DFT results

According to r2SCAN, a neutral missing F atom (site 1 of 2) in Cs₅F₄Cl in C2/m, No. 12 (30 atoms per supercell, pure elements as reference) (remark: doubtful: it includes the strain energy of another functional's geometry) has a formation enthalpy of 6.25 eV.

According to HSE06, a neutral missing Ni atom (16-fold site) in TaNi₅ in F-43m, No. 216 (24-site supercell, μ_Ni at the Ni-rich limit) (remark: doubtful: it includes the strain energy of another functional's geometry) has a formation enthalpy of 1.93 eV.